Computed values

1. trigonal Cr3RbO8 (P-3m1): r2SCAN enthalpy of formation -2.1 eV/atom